Computed values

Within SevenNet-l3i5 (machine-learned potential), ZnZr₄Mg (space group P4/mmm, tetragonal) is found to have a Voigt–Reuss–Hill shear modulus of 24.06 GPa, a polycrystalline Young's modulus (Hill) of 65.37 GPa, a c11 of 97.57 GPa, a c12 of 63.90 GPa, a c13 of 70.10 GPa and a c33 of 89.30 GPa.